DFT results

r2SCAN with a full core hole run on amorphous mixed oxide of indium, gallium and zinc in the atomic proportions 1:3:2, O atom (neighbours Ga at 1.85 Å (which has 4 O), Ga at 1.87 Å (4 O), Zn at 2.02 Å (4 O)), defect-free, quenched sample 1, rearranged to a lower form, 1 eV broadening, energy scale calibrated to ZnO's measured peak (remark: such values missed their lab check; a learned potential made the glass) finished: oxygen K-edge photoabsorption onset (defined by σ reaching 0.25 Mb) = 532.73 eV, E_centroid (O K-edge XAS, 528–548 eV) = 538.42 eV, O K-edge XAS peak position (1st of 2 peaks) = 535.3 eV, O K-edge absorption peak energy (2nd of 2 peaks) = 543.9 eV